{"compound": "CsNiC2N2Cl", "space_group": "I4/mmm, tetragonal", "system": "gold-on-nickel substitution (next to 4 C), 1/4 substitution", "method": "rMGGAC", "largest atomic spin magnetic moment [μB]": 1.692}